compound  symmetry  case  functional  magnetic ions' share of the states at the poorer edge of the gap by DMFT, taken as 0 if there is no gap or a wide band sets it [%]
ZrNbMn4  R3m  double counting: fixed, bands: r2scan, kelvin: 600  r2SCAN+DMFT at 600 K with a fixed double counting  0.00
Ni3PdPt2  P4/mmm  double counting: fixed, kelvin: 600  PBEsol+DMFT at 600 K with a fixed double counting  0.00